[DFT-PBEsol] CdSe (space group P42/mnm, No. 136): calculated Eg (direct) = 0.657 eV [experiment: CdSe (α, P63mc): band gap = 1.74 eV (298 K)]
[rev-vdW-DF2] GaAl4Sb2As3 (space group R3m) (remark: doubtful: it includes the strain energy of another functional's geometry): ΔEf = -0.3 eV/atom